Simulation summary

formula	symmetry	case	method	remark	result
tetragonal Sr4CuAuSb2	P4/mmm	-	MACE-MPA-0 (machine-learned potential)	-	elastic constant C44 14.93 GPa; Poisson's ratio (Hill average) 0.259; longitudinal speed of sound in a polycrystal 3.101 km/s; transverse speed of sound in a polycrystal 1.768 km/s; elastic Debye temperature 186.4 K
wurtzite InP	P63mc	[0001], [1-100] shear strain component = +0.75%	GFN1-xTB (tight binding)	-	energy relative to the unstrained cell 0.097 meV/atom; shear stress 0.152 GPa
Ag4Ga4S6TeSe	P1	-	HSE06	doubtful: it includes the strain energy of another functional's geometry	formation energy -0.58 eV per atom
rhombohedral WPt2Al4	R-3m	-	MACE-MPA-0 (machine-learned potential)	-	volume 15.6 Å³ per atom
Bi2AlS4I	C2/m	+1% biaxial strain in the (001) plane	HSE06	-	theoretical smallest direct gap 2.258 eV; median energy of the optical transitions 4.713 eV
rhombohedral IrRhNi2Al4	R-3m	-	r2SCAN	-	formation energy -0.85 eV per atom
trigonal LaTaSbO6	P312	-	CHGNet 0.3.0 (machine-learned potential)	-	volume 15.0 Å³ per atom
cubic KB6	Pm-3m	-	PBEsol	-	volume 10.6 Å³ per atom
hexagonal NiZn2In	P63/mmc	-	r2SCAN	-	formation energy -0.09 eV per atom
BaCa3Mg4Sb4H4	I4mm	-	PET-OMAD-S (machine-learned potential)	-	elastic constant C44 26.92 GPa; Poisson's ratio (Hill average) 0.255; longitudinal speed of sound in a polycrystal 4.103 km/s; transverse speed of sound in a polycrystal 2.354 km/s; elastic Debye temperature 280.5 K
trigonal SrPbZn2O2S2	P3m1	-	GLLB-SC	-	theoretical smallest direct gap 4.126 eV
cubic Zr3TiO8	P-43m	under 5 GPa pressure	r2SCAN+rVV10	doubtful	electron effective mass 1.99 electron masses
monoclinic Hg2Tl4SeTe	P2/m	-	HSE06	-	theoretical band gap 0.00 eV
monoclinic FeCoPd4Ni5	Cm	(001) biaxial strain, ε = +3%	SevenNet-0 (machine-learned potential)	-	energy relative to the unstrained cell 8.480 meV/atom; mean in-plane stress, positive in tension 2.632 GPa
MgLa2HfO6	R-3	-	PBEsol	-	formation energy -3.46 eV per atom
Sb2Si3S9	P63/m	-2% biaxial strain in the (0001) plane	rev-vdW-DF2	-	electron effective mass 0.79 electron masses